Calculated properties

DFT-r2SCAN gives Cd2Si3Se7S [Cm, #8] a density of 3.79 g/cm³, an energy above competing phases of 22 meV/atom and a cohesive energy of 3.44 eV/atom.